Computed values

Task: estimate the r2SCAN meta-GGA result for Al-terminated L10 TiAl(110) with a flat, clean surface (primitive surface cell) (remark: not checked against measurements).
Answer: interband reflection probability of electrons 0.01

Q: What does r2SCAN meta-GGA give for Rh in Fm-3m, No. 225 (in shear on (111) along [1-10], other stresses relaxed)?
A: The shear force per unit deformed area at 17.5% shear strain is 13.6 GPa.

Q: What does GGA-PBEsol give for Pd₅In₃ in Pbam, No. 55 (r2SCAN structure, axes c < a < b)?
A: The ρ₀λ product along a (constant mean free path approximation) is 17.7 ×10⁻¹⁶ Ω m², the ρ₀λ product along b (constant mean free path approximation) is 17.5 ×10⁻¹⁶ Ω m², the ρ₀λ product along c (constant mean free path approximation) is 14.2 ×10⁻¹⁶ Ω m² and the resistivity-mean free path product ρλ in the constant-λ approximation (from the orientationally averaged conductivity) is 16.3 ×10⁻¹⁶ Ω m².

Q: What does r²SCAN molecular dynamics give for the recoil ejection of SiCl from the surface of H-covered Si(111) (one H on each first-layer Si) after incorporating 0.9 HCl units per nm² of surface (kick along the outward normal to the group SiCl as a whole, which has 3 Si-Si bonds to the surface and whose Si lies 2.24 Å below the highest atom, 1.15 nm² cell at 0 K, one trajectory after a recoil of 9.623 eV)?
A: The force on the SiCl group directed back towards the surface at 124.09 fs is 0.22 eV/Å.